Calculated properties

Q: What does ωB97M-V//ωB97X-D3(BJ) give for gaseous Zn(NH2)2 (name: diamidozinc)?
A: The weight of N-centered 2p orbitals in the vertical-ionization hole orbital is 94 % and the root-mean-square radius of the orbital emptied on vertical ionisation is 1.3 angstrom.